Computed values

At the r2SCAN meta-GGA level, rhombohedral Rb₂Pb(CO₃)₂ (R-3m, #166) shows a volume of 16.1 Å^3/atom.
According to r2SCAN meta-GGA, VNi3Al2 (P-3m1) has a volume of 11.8 Å^3/atom.